First-principles data

Within DFT-r2SCAN, a neutral germanium vacancy defect (Vac_Ge) in LaNi2GeN (C2/c, monoclinic) (30 atoms/cell) is found to have a density of states within about 0.4 eV of the Fermi level of 0.668 states/eV per atom.
Palladium on the platinum site (Pd_Pt) in Pt2In3 (P-3m1, trigonal) (substitution level 1/18) was studied in DFT-r2SCAN, where its density of states within about 0.4 eV of the Fermi level equals 0.219 states/eV per atom.
Within HISS, a neutral Pd-on-In antisite in PdCu4In (F-43m) (24-atom cell) is found to have a density of states within about 0.4 eV of the Fermi level of 0.262 states/eV per atom.
Sb substituting for As (site 3 of 3) in Sr2PdNi3As4 (P-4m2) (25% Sb) was studied in DFT-r2SCAN, where its density of states within about 0.4 eV of the Fermi level equals 0.570 states/eV per atom.
Within DFT-PBEsol, Nb3Co (Pm-3n, cubic) is found to have a density of states within about 0.4 eV of the Fermi level of 1.046 states/eV per atom.
Co3AgPd2Sb6 (R-3, rhombohedral) was studied in r²SCAN+rVV10, where its density of states within about 0.4 eV of the Fermi level equals 0.581 states/eV per atom and its energy of mixing from CoPdSb2 and CoAgSb2 in the P-3m1 structure equals 8.476 meV/atom.
Ti2V3Mo2 (C2/m, monoclinic) was studied in DFT-r2SCAN, where its density of states within about 0.4 eV of the Fermi level equals 1.320 states/eV per atom.
Within HSEsol, Ti2NbRu6Al3 (P-3m1, trigonal) is found to have a density of states within about 0.4 eV of the Fermi level of 0.541 states/eV per atom.
Within DFT-HSE06, Ta substituting for Nb (site 3 of 3) in Nb3Si5C8 (P3m1) (8.33% Ta) is found to have a density of states within about 0.4 eV of the Fermi level of 0.242 states/eV per atom.
Within DFT-r2SCAN, a neutral molybdenum vacancy defect (Va_Mo) in V2MoSi (Ama2, orthorhombic) (32 atoms/cell) is found to have a density of states within about 0.4 eV of the Fermi level of 0.723 states/eV per atom.
Within r²SCAN+SOC, a neutral scandium vacancy defect (Vac_Sc) (12-fold site) in Sc3Cu6Ga5 (C2/m, monoclinic) (28 atoms/cell) is found to have a density of states within about 0.4 eV of the Fermi level of 0.452 states/eV per atom.
TaNbW2 (P4/mmm, tetragonal) was studied in DFT (LDA), where its density of states within about 0.4 eV of the Fermi level equals 0.724 states/eV per atom.